Ca and Hf co-doped wurtzite AlN (8.33% and 8.33% of cation sites, respectively), (0001) film, +2% biaxial strain, one Al40Ca4Hf4N48 SQS by r2SCAN+rVV10 -> volumetric mass density 3.965 g/cm3, effective polar phonon frequency normal to the c axis 590 1/cm, effective polar optical phonon frequency parallel to the c axis 515 1/cm
wurtzite AlN with Hf on 6.25% of the cation sites and compensating vacancies on 2.08% of the cation sites, stress-free, one quasi-random Al44Hf3N48 cell by r2SCAN+rVV10 -> volumetric mass density 3.889 g/cm3, effective polar phonon frequency normal to the c axis 649 1/cm, effective polar optical phonon frequency parallel to the c axis 581 1/cm